Computed values

Compound; Symmetry; Case; Theory; Remark; Electron affinity [eV]
CdZn4Se2Te3; R3m; (11-20) surface, 6.3 Å film; r2SCAN; -; 3.50
SnPtO4; I41md; (110) surface, 6.9 Å film; HISS+SOC; -; 6.03
S2SeTeW2; Cm; free-standing 2D crystal, 1L; N12-SX; doubtful; 3.62
CdHg4S5; Cm; (010) surface, 8.3 Å film; r2SCAN; -; 4.72
B2F8Mg; C2/m; free-standing 2D crystal, 1L; PBEsol+D3(BJ); -; 2.18
magnesium silicide; P4/nmm; (100)-oriented surface, film thickness 4.1 Å; mBEEF; -; 3.12
YTlSeTe; P-6m2; (11-20) surface, 6.3 Å film; HSEsol; -; 2.78
AuRhO2; P63/mmc; (10-10) surface, 8.0 Å film; r²SCAN+D3(BJ); -; 4.81
BiFeO6Pb2; C2/m; (010)-oriented surface, film thickness 11.3 Å; HSE06; not the ground state; 4.92
Se2Te; R-3m; free-standing 2D crystal, thickness of 3 layers; rVV10; -; 5.53
InAl2NAs2; P3m1; (11-20) surface, 5.8 Å film; N12-SX; -; 4.12
GaIn3Se3Te; Pm; free-standing 2D crystal, thickness of 2 layers; MVS; doubtful; 3.70
Al4InP5; I-4; (100)-oriented surface, film thickness 17.5 Å; r2SCAN; -; 4.24
KP3Zn4; R-3m; (11-20)-oriented surface, film thickness 8.0 Å; r2SCAN; -; 2.93
Cd4HgSeTe4; Imm2; (100)-oriented surface, film thickness 9.1 Å; r2SCAN; -; 3.97
AgCs2F6Rh; Fm-3m; (110)-oriented surface, film thickness 12.4 Å; r2SCAN; -; 3.99